Computed values

With r²SCAN, we obtain for orthorhombic La2NiCuSi4 [Amm2] ((001) biaxial strain, ε = -2.4%) a density of states within about 0.2 eV of the Fermi level of 0.275 states/eV per atom, an energy relative to the unstrained cell of 12.29 meV/atom and a mean in-plane stress, positive in tension of -4.528 GPa.
With GGA-PBEsol, we obtain for tetragonal MnPt7 [I4/mmm] a density of states within about 0.2 eV of the Fermi level of 1.136 states/eV per atom, a spin polarisation near the Fermi level of 23.00 % and a largest spin moment on one atom of 3.640 μB.